At the r2SCAN level, FeRuY$_{2}$Si$_{2}$ (P$\bar{4}$m2) shows a density of states within about 0.4 eV of the Fermi level of 0.698 states/eV per atom.

According to HISS, arsenic on the silicon site (As$_{Si}$) in Lu$_{5}$Si$_{3}$ (P6$_{3}$/mcm) (16.7% As-doped) has a density of states within about 0.4 eV of the Fermi level of 0.387 states/eV per atom.